r2SCAN+U shifted to the HSE06 gap run on FrFe(SeO4)2 (R-3) finished: refractive index in the long-wavelength limit = 1.75, high-frequency dielectric constant = 3.07, refractive index at 589 nm = 1.79, birefringence in the long-wavelength limit = 0.011, birefringence value (Δn) at λ = 589 nm = 0.013, Abbe number (νd) = 27
DFT (r2SCAN) run on CaYSn6 (P4/mmm) finished: average Bader volume of Ca = 14.3 Å³, average Bader volume of Y = 17.3 Å³, average Bader volume of Sn = 29.7 Å³
r2SCAN+U run on Ba2MnIrO6 (Fm-3m) finished: nearest-neighbour Ir–O distance = 1.94 angstrom, nearest-neighbour Mn–O distance = 2.14 angstrom, nearest-neighbour Ba–O distance = 2.89 angstrom
DFT (r2SCAN) run on Ti12CuIn3 (P4/mmm) finished: computed band-gap energy = 0.0 eV